Calculated properties

| Compound | Symmetry | Case | Theory | Remark | Result | experiment |
|---|---|---|---|---|---|---|
| Ag2Cu5 | R-3m | - | PET-OMat-S (machine-learned potential) | - | volume 14 Å³ per atom | - |
| PdNi2RhO6 | R3 | - | DFT (PBEsol) | doubtful: the cell isn't fully relaxed | volume 10 Å³ per atom | - |
| BaMgAuSiGe | C2221 | - | PET-MAD-S 1.6 (machine-learned potential) | - | bulk modulus 60 GPa | - |
| CdI2-type nickel(IV) oxide | - | substitutional chromium impurity at the nickel site (CrNi), 1 in every 9 substituted | HSE06+D3(BJ) | - | computed widest gap near the Fermi level 1.819 eV; computed gap between filled and empty levels 1.819 eV; net spin moment of the cell 2 μB; largest spin moment on one atom 1.961 μB | - |
| Sc2CoIn | P4/mmm | (110) slab, 8.9 Å slab | DFT (r2SCAN) | - | mean distance to the nearest neighbour 2.771 Å; distance between the film's outermost nuclei 7.089 Å; shortest distance between two atoms 2.561 Å | - |
| germanium(II) sulfide | Amm2 | neutral missing germanium atom (VGe) (4-fold site), 24-atom simulation cell | HISS | - | density of states within about 0.4 eV of the Fermi level 0.171 states/eV per atom | - |
| RuCuAl4 | P4/mmm | (101) surface, 6.7 Å film | DFT (LDA) | - | computed band gap 0.0 eV | - |
| TaNbInC | P-6m2 | neutral missing carbon atom (VC), 32-site supercell, all Δμ = 0 relative to the elemental phases | DFT (PBEsol) | - | defect formation energy 2.5 eV | - |
| Pt9Ge5As | Cmcm | two solute atoms far from each other | DFT (r2SCAN) | - | density of states within about 0.4 eV of the Fermi level 0.365 states/eV per atom; interaction energy of the pair (negative for attraction) 0.042 eV | - |
| Ti3MoWRh | I4/mmm | - | SG4 | - | density of states within about 0.4 eV of the Fermi level 0.979 states/eV per atom; energy of mixing from Ti3Mo2Rh and Ti3W2Rh in the P4/mmm structure 2.660 meV/atom | - |
| MgInSnBi | P4mm | (110) slab, 14.6 Å slab | hybrid DFT (HSE06) | - | work function 3.9 eV | - |
| Li2ThTl2S4 | C2/m | neutral Li-on-Th antisite, 36-atom cell | DFT (r2SCAN) | doubtful: the moment doesn't fit the electron count, so bands are partly filled on this k-mesh | computed widest gap near the Fermi level 2.268 eV; computed gap between filled and empty levels 0.000 eV | - |
| monoclinic BaIrO3 | C2/m | Cu substituting for Ir (site 2 of 4), 1 in 6 | r2SCAN+rVV10 | - | density of states within about 0.4 eV of the Fermi level 0.366 states/eV per atom; spin polarisation near the Fermi level -42.58 %; net spin moment of the cell 5.995 μB; largest spin moment on one atom 0.829 μB | - |
| InSn5 | - | (010) film, about 14 Å thick ({110} on the underlying tetragonal axes) | DFT (r2SCAN) | - | work function 4.1 eV | - |
| VCo5 | Cmmm | (100) slab, 8.7 Å slab | DFT (PBEsol) | doubtful | surface energy 3.1 J/m² | - |
| SrCaS4 | P4/nbm | - | SevenNet-l3i5 (machine-learned potential) | - | bulk modulus 45 GPa | - |
| silver antimony disulfide | P2/c | - | MACE-MPA-0 (machine-learned potential) | - | energy of formation -0.2 eV per atom | AgSbS2 (phase not stated): formation enthalpy = -103 kJ/mol (298 K, EMF) |
| La4Ni6Pt2SiGe7 | I-42m | - | r2SCAN+rVV10 | - | energy of formation -0.8 eV per atom | - |
| SrBiBS4 | C2/m | - | hybrid DFT (HSE06) | doubtful: it includes the strain energy of another functional's geometry | energy of formation -1.0 eV per atom | - |
| TaRhSi | Pnma | substitutional titanium impurity at the tantalum site (TiTa), 1 in every 8 substituted | hybrid DFT (HSE06) | - | substitution energy -0.3 eV | - |
| A15 Nb3Ir | - | substitutional lutetium impurity at the niobium site (LuNb), 1 in every 24 substituted | DFT (PBEsol) | - | density of states within about 0.4 eV of the Fermi level 0.737 states/eV per atom | - |
| Pu2Pt2In | P4/mbm | - | WC | not the ground state | net moment 2.1 μB per atom | - |
| SrBi2S4 | Cmcm | As substituting for S (next to 4 Bi), 12.5% As | DFT (PBEsol) | - | net spin moment of the cell 0.944 μB; largest spin moment on one atom 0.477 μB | - |
| Pb4SnS5 | I4/m | (100) slab, 4.6 Å slab | DFT (PBEsol) | - | surface energy 0.4 J/m² | - |